H-Ge(111) surface with each top Ge atom singly terminated, etch step (*Ge)SiCl3 + HF(g) → *GeH + SiCl3F(g) (HF breaking the last Si-Ge back bond), 1.25 nm² supercell / r2SCAN+rVV10 (remark: its k-points omit Γ, so the gap may be too wide) / computed gap of the thin slab with its surface states (before the step): 1.49 eV / computed gap of the thin slab with its surface states (at the transition state): 1.50 eV / computed gap of the thin slab with its surface states (after the step, with any gaseous product gone): 1.49 eV
*C6H6 + *O → *cyclo[CCHCHCHCHCH] + *OH on the (100) facet of Rh / optB88-vdW//rev-vdW-DF2 (remark: the same calculation in rev-vdW-DF2 missed its lab check) / activation barrier from the separately adsorbed reactants: 1.31 eV
dissociation of adsorbed Si2H6 into 2 adsorbed SiH3 on Mo(110) at a Cp precoverage of 2.3 nm⁻², 1.75 nm² surface supercell / optB88-vdW//rev-vdW-DF2 (remark: the same calculation in rev-vdW-DF2 missed its lab check on clean surfaces' barriers; an adsorbed state may be short-lived; it may split as it lands; the path may rise further; only an estimate, as no saddle converged) / activation barrier from the adsorbed reactant: 0.03 eV
polar Pca2_1 Hf0.5Zr0.5O2(001) slab between the N faces of two TiN(111) electrodes shorted together, 6 cation planes thick, ordered alloy, rock-salt TiN strained to fit the film, abrupt single-domain model, polarization counted from cubic fluorite, at the interface that the polarization points away from / r2SCAN+rVV10 (remark: not checked against measurements; an electrode reconstructed) / areal density of contacts from the film's Zr to the electrode's Ti: 6.3 per nm² / shortest length of contacts from the film's Zr to the electrode's Ti: 3.31 Å / mean length of contacts from the film's Zr to the electrode's Ti: 3.71 Å
reaction Al(CH3CH(CH2)CH3)* + H* → Al* + CH3CH(CH3)CH3* on Al/Cu-terminated η2-CuAl(001) (axes b < c < a) / harmonic transition-state theory on r2SCAN+rVV10//rev-vdW-DF2 (remark: the same calculation in rev-vdW-DF2 missed its lab check on barriers) / log10 of the backward rate constant in s⁻¹ (300 °C, per site at unit coverages): 0.4
(10-14) facet of NiCl2, reaction Ni* + 2 Cl* + 2 NH3(g) → Ni vacancy + Ni(NH2)2(g) + 2 HCl(g) at a top Ni atom (originally bonded to 5 Cl), surface unit cell of 1.44 nm² / r2SCAN+rVV10 (remark: this method missed its lab check on which materials etch; another spin state is close in energy) / overall reaction energy per atom removed: 5.53 eV
the gas-phase addition WOCl4 + HF → W(OH)Cl4F / transition-state theory with Eckart tunneling on ωB97M-V//ωB97X-D3(BJ) (remark: not checked against measurements; may be far slower at low pressure) / log10 of the reaction probability per collision (100 °C, high-pressure limit): -15.1 / log10 of the reaction probability per collision (200 °C, high-pressure limit): -12.9 / log10 of the reaction probability per collision (300 °C, high-pressure limit): -11.3 / log10 of the reaction probability per collision (400 °C, high-pressure limit): -10.2
threefold-coordinated Ga with a dangling bond, bonded to two As and one O, near the interface of Al2O3 on the cation-terminated In0.5Ga0.5As(001) surface, 0.5 Å into the In0.5Ga0.5As from interface 2, the lower cation-terminated (001) face of In0.5Ga0.5As against Al2O3, total charge 0, reaction: Ga-H → bare Ga + H on a nearby anion / HISS (remark: one path at one site in one model; not checked against measurements) / forward barrier: 1.44 eV
bare (110) face of W, one impact of a neutral 25 eV Ne atom, perpendicular incidence, nominal impact point 0.1 Å from the topmost W, incidence axis 0.10 Å from W in the top layer and 1.48 Å from W 2.1 Å below that layer, T_s = 0 K / r2SCAN molecular dynamics (remark: not checked against measurements; one trajectory, not a mean) / number of the slab's bonds left broken: 0.00
VN (vanadium(III) nitride) [P-6m2], vacancy-mediated migration of Cr, occupying the V lattice site, associated with a missing V atom / DFT-r2SCAN (remark: not checked against measurements) / solute-vacancy binding energy (positive if they attract): 0.03 eV
Ti3SiC2 (titanium carbosilicide) [P63/mmc], vacancy-mediated migration of Mn, occupying the Si lattice site, associated with a missing Si atom / optB86b-vdW on r2SCAN geometries (remark: not checked against measurements) / solute-vacancy binding energy (positive if they attract): -0.03 eV
MoS2 (5 layers) in stacking configuration AbA→BcB→CaC→AbA→CaC, registry given bottom first, anions in caps / optB86b-vdW (remark: not checked against measurements; this method probably binds layers somewhat too strongly) / interlayer binding energy (per interface): 25.23 meV/Å²
Al7BN8 [Cm], substitutional Ag impurity at the B site (AgB), ordered phase of the alloy / DD-RSH-CAM (remark: less sure for a partly filled d or f shell; a charge may not be stable; the carriers may be the host's own) / transition level above valence band (-2/-4): 5.83 eV / transition level below conduction band (-2/-4): 0.06 eV
alpha-cristobalite SiO2 (101) surface carrying 4.9 × 10¹⁴ single silanols/cm², band of the Si-O stretch of OH bonded to Si (mixed with the wag of CH2 bonded to C and Ru; motion of the slab's own bonds; the higher in wavenumber of 2 such; one mode per cell) at the reacting site after the step O-H* + Ru(EtCp)(dmpd) → O-Ru(dmpd)* + EtCpH (dmpd = 2,4-dimethylpentadienyl), 1.6 nm² supercell / rev-vdW-DF2 (remark: such values missed their lab check in r2SCAN+rVV10; the product may have lower forms) / harmonic wavenumber: 935 cm-1
gas-phase reaction SiHCl(OH)2 + H2O → SiH(OH)3 + HCl / r2SCAN-D4//ωB97X-D3(BJ) / reaction enthalpy at 298 K: -9.5 kJ/mol
Co(CO)2* → Co(CO)* + CO* on the (110) face of CoAl, Al/Co-terminated, with 6.6 CO nm⁻² preadsorbed, 0.91 nm² surface supercell / RPBE//rev-vdW-DF2 (remark: the program warned about an electronic state; the layer rearranges into a higher form than its reference, and a lower one may exist) / activation barrier from the adsorbed reactant: 0.67 eV
clean (10-10) surface of GaN, surface Ga atom (bonded to 3 N, and to F of the adsorbate; 0.1 Å below the adsorbate-free surface's top heavy atom) beside intact adsorbed MoF6, adsorbate coverage of 1.01 per nm² / PBEsol ΔSCF on r2SCAN+rVV10 geometries (remark: its lab check passed, but had no case like this) / core-level Ga 2p3/2 binding-energy shift (relative to the substrate's own line): 0.42 eV
a-InGaZnO4 obtained at a quenching rate of 3 K ps⁻¹, O atom (bonded to 3 Ga; 2.69 Å from the defect) at an O vacancy with one H 3.4 Å away (charge -1; as H on metal; the missing O was bonded to 2 Ga and 2 Zn; the metals nearest to the vacant site are Zn at 1.3 Å, Zn at 1.6 Å, Ga at 2.3 Å, In at 2.8 Å and Ga at 3.2 Å) / DFT-r2SCAN (remark: not checked against measurements; a learned potential made the glass; it may ionize in a larger cell; metals trap two of the electrons, and in HSE06 such forms are almost never as stable as charge +1; without the cell's charged background, about 0.2 eV higher per unit of positive charge; with the core hole its sign may differ) / initial-state O 1s binding-energy shift (relative to its element's mean in the defect-free film): 0.62 eV / initial-state O 1s binding-energy shift (relative to the same atom without the defect): -0.09 eV
HF-mediated Si–Ge bond scission in the SiGe model cluster SiF3-Ge(GeH3)3 in water, extra explicit waters: 3, etchant: 1 M, mechanism: associative / r2SCAN-D4/SMD//B3LYP-D4 (remark: this method missed its lab check; the change with temperature is unreliable; B3LYP-D4 and ωB97M-V disagree, so the saddle may be misplaced; a lower path may exist; ωB97M-V's barriers for Ge and SiGe are far above those from measured etch rates) / log10 of the Eyring rate per bond in s⁻¹ (80 °C, 1 mol/L of etchant): 2.0
amorphous In-Zn mixed oxide with a molar In-to-Zn ratio of 1:1, O atom (bonded to 3 In at 2.08 to 2.15 Å), undefected host, quenched structure no. 6 / DFT-r2SCAN (remark: such values missed their lab check; a learned potential made the glass) / quadrupole coupling C_Q of ¹⁷O: 5.37 MHz / field-gradient asymmetry η: 0.33
polar orthorhombic hafnium(IV) oxide [Pca21], substitutional Al impurity at the Hf site complexed with an O vacancy (AlHf–VO), charge 0, spin 1/2, on the O site with 4 Hf at a mean 2.18 Å, about C1 symmetry, nucleus: Hf with 6 O at 2.03 to 2.21 Å, with the most spin / DFT-HSE06 (remark: hardly checked against measurements for such a metal; the electron may be partly the host's own; the orbital term is left out, and may be large; the isotropic part lacks core polarization) / isotropic ¹⁷⁷Hf hyperfine coupling a: 148 MHz / axial ¹⁷⁷Hf hyperfine coupling b (A∥ = a + 2b): 11.2 MHz
copper diffusion along the (10-11)[1-210] symmetric tilt grain boundary in hexagonal close-packed ruthenium / DFT-PBEsol (remark: the same calculation in r2SCAN missed its lab check) / segregation energy from its most stable site in bulk Ru (negative if bound): -0.56 eV
4H-SiC [P63mc], As on Si's site next to Be on Si's site, in its lowest form at each charge / DD-r2SCAN (remark: its two charges lie on unlike sites or axes; not checked against measurements) / transition level above valence band (0/-1): 0.96 eV / pressure coefficient of the transition level's height above the valence band (0/-1): -4 meV/GPa / pressure coefficient of the transition level's depth below the conduction band (0/-1): 7 meV/GPa
hydroxylated (-111) surface of monoclinic ZrO2 with 4.5 bridging OH groups per nm², C atom (bonded to H and 2 C, and to Zr of the surface) of intact adsorbed MgCp2, adsorbate coverage of 0.75 per nm² / r2SCAN ΔSCF on r2SCAN+rVV10 geometries (remark: its lab check passed, but had no case like this; partly dissociated, with a bond stretched by over 18%; a bond of the surface opens) / core-level C 1s binding energy (from the vacuum level of the adsorbate-free surface, calibrated to one measured line): 288.01 eV
the reaction CH3C(CH)OH* → CH3C(CH)O* + H* on Al/Ru-terminated RuAl(110) / RPBE//rev-vdW-DF2 / activation barrier from the adsorbed reactant: 0.62 eV
fluorinated (-111) facet of m-HfO2 carrying 18.3 F per square nanometre, reaction Hf(SCH3)4* → Hf vacancy + Hf(SCH3)4(g) at a top Hf atom (originally bonded to 6 F; already out on the surface, 6.3 Å from its lattice site), after surface restructuring, in a cell of 1.31 nm² / r2SCAN+rVV10 (remark: not checked against measurements; includes a rearrangement of the surface; the surface has many rebuilt forms, and lower ones may exist; the surface is metastable, as it has a lower form) / desorption energy of the etch product: 3.75 eV
corundum-type gallium sesquioxide, Mg in an interstitial position (Mg(i)), q = +2 / DFT-r2SCAN / on-site force constant of Mg (softest direction): 14.0 eV/Å² / on-site force constant of Mg (intermediate direction): 14.0 eV/Å² / on-site force constant of Mg (stiffest direction): 28.0 eV/Å²
single Ta adatom on bare C54-TiSi2(001), adsorbate–surface reactions permitted / DFT-PBEsol (remark: the same calculation in r2SCAN+rVV10 missed its lab check; may include a change of the surface itself; it reacts with the surface, and a lower structure may well be missing; the thin slab distorts; the surface is metastable, as it has a lower form) / binding energy against the free atom (positive if bound): 9.36 eV
amorphous Ga-Zn mixed oxide with a molar Ga-to-Zn ratio of 5:1, O atom (neighbours Ga at 1.80 Å (which has 4 O), Ga at 1.84 Å (3 O); 3.79 Å from the defect) at an O vacancy holding one H (charge -1; as H on metal; the missing O was bonded to 3 Ga; nearest metals Ga at 1.9 Å, Ga at 2.0 Å, Ga at 2.5 Å, Ga at 2.9 Å and Zn at 3.0 Å) / DFT-r2SCAN (remark: not checked against measurements; a learned potential made the glass; metals trap two of the electrons; includes a lasting rearrangement of the glass; without the cell's charged background, about 0.2 eV higher per unit of positive charge; with the core hole its sign may differ) / initial-state O 1s binding-energy shift (relative to its element's mean in the defect-free film): -1.39 eV / initial-state O 1s binding-energy shift (relative to the same atom without the defect): -0.90 eV
Ni (nickel) [Fm-3m], freestanding (100) thin film (t = 0.52 nm), 3-atomic-layer-thick film / r2SCAN on rescaled PBEsol geometries (remark: not checked against measurements) / excess energy over the bulk crystal (0 K): 0.645 eV/atom / excess energy per nominal surface area (0 K): 2.56 J/m²
zinc blende cadmium(II) telluride [F-43m], substitutional Ge impurity at the Cd site (GeCd), lowest-energy configuration for each charge state / DFT-HSE06 (remark: not checked against measurements) / change in formation energy at a hydrostatic volume change of -1.5% (charge 0): 27 meV / change in formation energy at a hydrostatic volume change of +1.5% (charge 0): -26 meV / change in formation energy at -2% biaxial strain in the (001) plane (charge 0): 16 meV / change in formation energy at +2% biaxial strain in the (001) plane (charge 0): -32 meV / change in formation energy at -1% strain under uniaxial stress along [110] (charge 0): 3 meV / change in formation energy at +1% strain under uniaxial stress along [110] (charge 0): -10 meV
p(2×2)-reconstructed Si(100) slab (initially adsorbate-free, tilted dimers) with HF added at an areal density of 3.4 nm⁻², recoil ejection of H from the surface, H bonded to 1 surface Si atom and 0.08 Å lower than the highest atom, initial velocity along the outward normal, 1.18 nm² supercell, T = 0 K / DFT-r2SCAN (remark: on a coarse k-mesh that may miss the band edges) / computed band gap of the slab (before the kick): 1.56 eV